At the r2SCAN molecular dynamics level, the recoil ejection of Br from the surface of initially clean Cu(110) with 11.2 Br atoms added per nm² (individual trajectory of bromine recoiling perpendicularly outward from the very top of the slab, initial kinetic energy 4.446 eV, 2 Br–Cu bonds to the surface, 0 K, 0.72 nm² cell) shows a peak retarding force on the recoiling bromine atom of 1.96 eV/Å, an outward z-displacement of Br at max. force of 0.97 angstrom, an angle between the flight direction and the surface normal as the Br comes clear of 27 deg, an E_∥ of Br as it clears the surface of 0.11 eV, an E_kin of the slab at the instant the ejected Br clears the surface of 0.51 eV and a max atomic displacement (slab atoms, at the time of Br escape) of 0.75 angstrom.